DFT results

- BaPtInSn2 [Imm2, #44]: optB88-vdW density of states within about 0.2 eV of the Fermi energy 0.441 states/eV per atom
- Ta3V3N4 [P4mm]: r²SCAN density of states within about 0.2 eV of the Fermi energy 0.411 states/eV per atom
- In2AlNAs2 [P3m1, #156]: HSE06 density of states within about 0.2 eV of the Fermi energy 0.067 states/eV per atom
- AgCu4In [F-43m, #216]: LDA density of states within about 0.2 eV of the Fermi energy 0.373 states/eV per atom
- TaPd2Pt [P4/mmm, #123], constrained to the VPd2Pt lattice: MS-B86bl density of states within about 0.2 eV of the Fermi energy 1.281 states/eV per atom, mean magnitude of the group velocity on the Fermi surface 2.486 10⁵ m/s
- Hf3VSi4 [Pmmm, #47], constrained to the Ti3VSi4 lattice: PBEsol density of states within about 0.2 eV of the Fermi energy 0.494 states/eV per atom
- Nb4ZnC2P [P-6m2, #187]: AM05 density of states within about 0.2 eV of the Fermi energy 0.307 states/eV per atom
- W3Ge5As [C2, #5], constrained to the Ta3Ge5As lattice: PBEsol density of states within about 0.2 eV of the Fermi energy 0.403 states/eV per atom
- Hf3Te2 [I4/mmm], +4.5% uniaxial strain along [100], other dimensions held: r2SCAN+rVV10 density of states within about 0.2 eV of the Fermi energy 0.463 states/eV per atom, E_strained − E_unstrained 21.17 meV per atom, applied uniaxial stress (σ > 0 for tension) 6.066 GPa
- ordered YSb0.2P0.8 [Immm, #71], shear strain of +4.5% between the [010] and [001] directions: LDA density of states within about 0.2 eV of the Fermi energy 0.136 states/eV per atom
- VRh [P2/m, #10], -1% isotropic strain within the (001) plane: LDA density of states within about 0.2 eV of the Fermi energy 0.695 states/eV per atom, E_strained − E_unstrained 3.859 meV per atom, half-trace of the in-plane stress tensor (compression negative) -5.249 GPa
- CuInSn [F-43m, #216]: BLYP density of states within about 0.2 eV of the Fermi energy 0.368 states/eV per atom, mean magnitude of the group velocity on the Fermi surface 12.03 10⁵ m/s